crystal & space group & system & functional & result & measured \\
\hline
K4(CO3)(O2) & P-1 & - & PBEsol & formation energy -1.5 eV/atom & - \\
NaTlFe$_2$O$_6$ & P2$_1$ & - & r²SCAN+U & volume 11 Å³/atom & - \\
Au$_3$Sb & Pm$\bar{3}$m & - & r2SCAN & density 15.21 g/cm³; cohesive energy 3.08 eV/atom; states at Fermi level 0.308 per eV per atom & - \\
CoVO$_3$ & Cc & - & r²SCAN linear response & Curie-Weiss temperature by linear response -120 K & CoVO3 (ilmenite type, triclinic, P-1): Curie-Weiss temperature = -22 K (corrected for atomic diamagnetism, Curie-Weiss fit) \\
tetragonal As4 Cs1 Fe4 Sr1 & P4/mmm, no. 123 & - & HSE06 & calculated band gap 0.0 eV & band gap = 0 eV (1144, a metal, no gap) \\
orthorhombic Co$_2$P & - & - & r2SCAN & formation energy -0.4 eV/atom & formation enthalpy = -46.9 kcal/mol (298 K) \\
Zn$_2$TeCl$_2$ & P2$_1$2$_1$2$_1$ & - & HSE06 & calculated least direct gap 3.65 eV & - \\
Sr$_5$Cr$_4$O$_9$ & Cmmm & - & r2SCAN & largest atomic moment 2.76 μB; magnetisation 0.00 T; lead of parallel spins over the best other order -273 meV per magnetic atom & - \\
SnHPO$_3$ & Cc & - & r²SCAN+rVV10 & density 3.94 g/cm³; energy above competing phases 5 meV/atom; cohesive energy 4.65 eV/atom & - \\
Co$_2$NbIn & Fm$\bar{3}$m & - & r2SCAN & formation energy -0.1 eV/atom & - \\
ZnGaO(PO$_4$) & C2/m & - & r2SCAN & density 4.32 g/cm³; energy above competing phases 29 meV/atom; cohesive energy 4.88 eV/atom & - \\
LiAgO$_2$ & Cm & - & r²SCAN+rVV10 & formation energy -0.8 eV/atom & - \\
RhIrO$_4$ & P2$_1$/c & species: H2 & r2SCAN & energy given off on taking up H2 2.11 eV per molecule; mass that the first step takes up as H2 0.28 % & - \\
Li$_3$Co$_2$TaO$_6$ & Fddd & - & r²SCAN+U & largest atomic moment 2.60 μB; magnetisation 0.00 T; lead of parallel spins over the best other order -30 meV per magnetic atom & - \\
Cs$_2$PtF$_6$ & P$\bar{3}$m1 & - & PBE & volume 20 Å³/atom & - \\
ordered Cs$_{0.5}$Na$_{0.5}$AgTe & P$\bar{6}$m2 & - & r²SCAN+rVV10 & calculated band gap 0.6 eV & - \\